| Crystal | Space group | Functional | Density of states within about 0.4 eV of the Fermi energy [states/eV per atom] |
|---|---|---|---|
| AlPt<sub>5</sub>Si | P4/mmm | r2SCAN meta-GGA | 0.419 |